First-principles data

Formula & Space group & Functional & Bulk modulus K [GPa] \\
\hline
SnSiS4 & I-4 & PET-OMAD-S (machine-learned potential) & 19 \\
CsRbTe & F-43m & PET-MAD-S 1.6 (machine-learned potential) & 12 \\